{"compound": "WLuO4", "space_group": "P2/c, No. 13", "system": "at 20 GPa", "method": "r²SCAN", "a-axis lattice constant [angstrom]": 4.930, "b [angstrom]": 5.231, "unit-cell edge length c [angstrom]": 5.029, "density [g/cc]": 10.94, "average distance from each atom to its closest neighbor [angstrom]": 1.924, "min. O–1NN distance [angstrom]": 1.824}
{"compound": "AlGaBaTe4", "space_group": "P4/nbm, No. 125", "method": "r²SCAN", "a-axis lattice constant [angstrom]": 8.615, "unit-cell edge length c [angstrom]": 6.763, "density [g/cc]": 4.926, "average distance from each atom to its closest neighbor [angstrom]": 2.779}
{"compound": "SnGaKS4", "space_group": "I-4, No. 82", "system": "+1.5% biaxial strain in the (001) plane", "method": "r²SCAN", "a-axis lattice constant [angstrom]": 6.876, "unit-cell edge length c [angstrom]": 8.541, "density [g/cc]": 2.926, "average distance from each atom to its closest neighbor [angstrom]": 2.436, "min. K–1NN distance [angstrom]": 3.149, "longest K bond length in the first coordination shell [angstrom]": 3.149, "measured": "unstrained SnGaKS4 (cubic, Pa-3): density 3.19 g/cm³ (single crystal, calculated from X-ray cell)"}
{"compound": "Zn3CdSe2Te2", "space_group": "Pm, No. 6", "system": "-1.2% biaxial strain in the (010) plane", "method": "HSE", "a-axis lattice constant [angstrom]": 7.296, "b [angstrom]": 4.306, "unit-cell edge length c [angstrom]": 7.322, "density [g/cc]": 5.531, "average distance from each atom to its closest neighbor [angstrom]": 2.524, "min. Se–1NN distance [angstrom]": 2.443}
{"compound": "alpha-quartz SiO2", "space_group": "P3221, No. 154", "method": "HSE", "a-axis lattice constant [angstrom]": 4.977, "unit-cell edge length c [angstrom]": 5.462, "density [g/cc]": 2.554, "average distance from each atom to its closest neighbor [angstrom]": 1.610, "min. O–1NN distance [angstrom]": 1.610, "longest O bond length in the first coordination shell [angstrom]": 1.613, "measured": "a = 4.91, c = 5.371 Å (α-quartz, natural mineral, XRD Rietveld), density 2.65 g/cm³ (β-quartz (low-temperature form, trigonal), 293 K)"}
{"compound": "CsKRb2Mg4Sb4", "space_group": "I4mm", "method": "r²SCAN", "a-axis lattice constant [angstrom]": 6.908, "unit-cell edge length c [angstrom]": 17.30, "density [g/cc]": 3.729, "average distance from each atom to its closest neighbor [angstrom]": 3.190}
{"compound": "Al2SnSe", "space_group": "I-42d", "system": "+2% biaxial strain in the (110) plane", "method": "r²SCAN", "a-axis lattice constant [angstrom]": 5.996, "unit-cell edge length c [angstrom]": 12.33, "density [g/cc]": 3.771, "average distance from each atom to its closest neighbor [angstrom]": 2.593, "min. Se–1NN distance [angstrom]": 2.578, "longest Se bond length in the first coordination shell [angstrom]": 2.613}
{"compound": "Pt3Hf5", "space_group": "P-4m2, No. 115", "system": "+1% uniaxial strain along [001]", "method": "r²SCAN", "a-axis lattice constant [angstrom]": 5.292, "unit-cell edge length c [angstrom]": 5.331, "density [g/cc]": 16.44, "average distance from each atom to its closest neighbor [angstrom]": 2.706, "min. Hf–1NN distance [angstrom]": 2.633, "longest Hf bond length in the first coordination shell [angstrom]": 3.371}
{"compound": "In5P4Sb", "space_group": "I-4m2, No. 119", "system": "-1% biaxial strain in the (001) plane", "method": "r²SCAN", "a-axis lattice constant [angstrom]": 4.228, "unit-cell edge length c [angstrom]": 30.45, "density [g/cc]": 5.001, "average distance from each atom to its closest neighbor [angstrom]": 2.588, "min. Sb–1NN distance [angstrom]": 2.763, "longest Sb bond length in the first coordination shell [angstrom]": 2.763}
{"compound": "InAgCl4", "space_group": "I-4, No. 82", "method": "r²SCAN", "remark": "doubtful: two programs disagree under PBEsol", "a-axis lattice constant [angstrom]": 5.625}
{"compound": "Hf2TiS5Se", "space_group": "Cm", "system": "+3% uniaxial strain along [100]", "method": "r2SCAN+D3(BJ)", "a-axis lattice constant [angstrom]": 13.63, "b [angstrom]": 3.579, "unit-cell edge length c [angstrom]": 8.538, "density [g/cc]": 5.351, "average distance from each atom to its closest neighbor [angstrom]": 2.495, "min. Se–1NN distance [angstrom]": 2.581}
{"compound": "GaSb3Se4Te2", "space_group": "R3m, No. 160", "method": "r2SCAN+rVV10", "a-axis lattice constant [angstrom]": 4.041, "unit-cell edge length c [angstrom]": 58.20, "density [g/cc]": 6.090, "average distance from each atom to its closest neighbor [angstrom]": 2.805, "min. Se–1NN distance [angstrom]": 2.600, "longest Se bond length in the first coordination shell [angstrom]": 2.795}
{"compound": "AgAuZrHf", "space_group": "P4mm, No. 99", "method": "r²SCAN", "a-axis lattice constant [angstrom]": 3.480, "unit-cell edge length c [angstrom]": 6.477, "density [g/cc]": 12.17, "average distance from each atom to its closest neighbor [angstrom]": 2.888}
{"compound": "AlInB2P4", "space_group": "Pmm2, No. 25", "method": "r²SCAN", "a-axis lattice constant [angstrom]": 3.536, "b [angstrom]": 7.080, "unit-cell edge length c [angstrom]": 5.383, "density [g/cc]": 3.541, "average distance from each atom to its closest neighbor [angstrom]": 2.147, "average distance d_avg from P to the 2 nearest atoms [angstrom]": 2.071}
{"compound": "AlAgCo2", "space_group": "P3m1, No. 156", "method": "r²SCAN", "a-axis lattice constant [angstrom]": 2.711, "unit-cell edge length c [angstrom]": 8.434, "density [g/cc]": 7.819, "average distance from each atom to its closest neighbor [angstrom]": 2.517, "min. Ag–1NN distance [angstrom]": 2.711, "longest Ag bond length in the first coordination shell [angstrom]": 2.801}
{"compound": "AlScN2", "space_group": "C2/m, No. 12", "method": "r²SCAN", "a-axis lattice constant [angstrom]": 10.58, "b [angstrom]": 3.468, "unit-cell edge length c [angstrom]": 6.183, "density [g/cc]": 3.584, "average distance from each atom to its closest neighbor [angstrom]": 1.968, "lattice parameter β (conventional cell) [deg]": 125.3}